Simulation summary

| crystal | space group | functional | result |
|---|---|---|---|
| C10H12Cl2CuN4O2 | P-1, no. 2 | r2SCAN+rVV10 | mean Bader charge (Cu) 1.11 e; mean Bader charge (C) 0.29 e; mean Bader charge (O) -1.24 e; mean Bader charge (N) -0.92 e; mean Bader charge (H) 0.29 e; mean Bader charge (Cl) -0.68 e |
| Mn2Pd9Al | P4/mmm, no. 123 | r2SCAN meta-GGA | mean Bader charge (Mn) 0.97 e; mean Bader charge (Pd) -0.41 e; mean Bader charge (Al) 1.77 e |
| V5Sb | Cmmm, no. 65 | r2SCAN meta-GGA | mean Bader charge (V) 0.24 e; mean Bader charge (Sb) -1.18 e |
| PrMg3 | Fm-3m | r2SCAN meta-GGA | mean Bader charge (Pr) 0.52 e; mean Bader charge (Mg) -0.17 e |
| SrPtO3 | P63mc, no. 186 | r2SCAN meta-GGA | mean Bader charge (Sr) 1.68 e; mean Bader charge (Pt) 1.44 e; mean Bader charge (O) -1.04 e |
| C6H8Ag2N4O6S | P-1, no. 2 | r2SCAN+rVV10 | mean Bader charge (Ag) 0.69 e; mean Bader charge (C) 0.43 e; mean Bader charge (O) -1.36 e; mean Bader charge (N) -0.76 e; mean Bader charge (H) 0.40 e; mean Bader charge (S) 4.03 e |
| K2CuRhCl6 | Fm-3m, no. 225 | r2SCAN meta-GGA | mean Bader charge (K) 0.89 e; mean Bader charge (Cu) 0.86 e; mean Bader charge (Rh) 0.96 e; mean Bader charge (Cl) -0.60 e |
| C14H16N8O4Pt | P-1, no. 2 | r2SCAN+rVV10 | mean Bader charge (Pt) 1.50 e; mean Bader charge (C) 0.38 e; mean Bader charge (O) -1.18 e; mean Bader charge (N) -0.44 e; mean Bader charge (H) 0.09 e |
| Zr8Ti | I4/mmm | r2SCAN meta-GGA | mean Bader charge (Zr) -0.02 e; mean Bader charge (Ti) 0.20 e |
| Ga12Al6Sn | R-3m, no. 166 | r2SCAN meta-GGA | mean Bader charge (Ga) -0.41 e; mean Bader charge (Al) 0.83 e; mean Bader charge (Sn) -0.03 e |
| CaLaNi4In2 | Pmm2 | r2SCAN meta-GGA | mean Bader charge (Ca) 1.33 e; mean Bader charge (La) 1.29 e; mean Bader charge (Ni) -0.45 e; mean Bader charge (In) -0.40 e |
| TaCoRhCu | Pmmm | r2SCAN meta-GGA | mean Bader charge (Ta) 1.38 e; mean Bader charge (Co) -0.37 e; mean Bader charge (Rh) -0.86 e; mean Bader charge (Cu) -0.15 e |
| Sr2Mg3AlSn4 | P-4m2 | r2SCAN meta-GGA | mean Bader charge (Sr) 1.40 e; mean Bader charge (Mg) 1.46 e; mean Bader charge (Al) 0.63 e; mean Bader charge (Sn) -1.95 e |
| Ca2NiZn3Ge4 | P-4m2, no. 115 | r2SCAN meta-GGA | mean Bader charge (Ca) 1.41 e; mean Bader charge (Ni) -0.29 e; mean Bader charge (Zn) -0.01 e; mean Bader charge (Ge) -0.62 e |
| Ca2AlGeAs | P21/m | r2SCAN meta-GGA | mean Bader charge (Ca) 1.41 e; mean Bader charge (Al) 1.62 e; mean Bader charge (Ge) -2.39 e; mean Bader charge (As) -2.06 e |
| La6FeIn2 | P-62m | r2SCAN meta-GGA | mean Bader charge (La) 0.87 e; mean Bader charge (Fe) -1.63 e; mean Bader charge (In) -1.80 e |
| LiLuCu2As2 | P-3m1 | r2SCAN meta-GGA | mean Bader charge (Li) 0.86 e; mean Bader charge (Lu) 1.76 e; mean Bader charge (Cu) -0.01 e; mean Bader charge (As) -1.30 e |
| Ti2Pd3Au2 | C2/m | r2SCAN meta-GGA | mean Bader charge (Ti) 1.58 e; mean Bader charge (Pd) -0.47 e; mean Bader charge (Au) -0.87 e |
| RaFe2I8 | P-1 | r2SCAN+U+rVV10 | mean Bader charge (Ra) 1.56 e; mean Bader charge (Fe) 1.15 e; mean Bader charge (I) -0.48 e |
| C6H14Bi2I8N2O4S2 | P21, no. 4 | r2SCAN+rVV10 | mean Bader charge (I) -0.48 e |
| Pb2Pa2Se7 | Imm2, no. 44 | r2SCAN+rVV10 | mean Bader charge (Pb) 0.98 e; mean Bader charge (Pa) 2.15 e; mean Bader charge (Se) -0.89 e |
| Y3Cu8Zn3 | Immm | r2SCAN meta-GGA | mean Bader charge (Y) 1.70 e; mean Bader charge (Cu) -0.57 e; mean Bader charge (Zn) -0.18 e |
| PtSeS | R-3m, no. 166 | r2SCAN+rVV10 | mean Bader charge (Pt) 0.35 e; mean Bader charge (Se) -0.07 e; mean Bader charge (S) -0.28 e |
| LaPdSn3 | I4mm, no. 107 | r2SCAN meta-GGA | mean Bader charge (La) 1.52 e; mean Bader charge (Pd) -0.94 e; mean Bader charge (Sn) -0.19 e |